DFT results

PET-MAD-S 1.6 (machine-learned potential) predicts that AuAg2Sn [Fm-3m] has a lowest optical phonon frequency at Γ (imaginary shown as negative) of 72.46 cm^-1.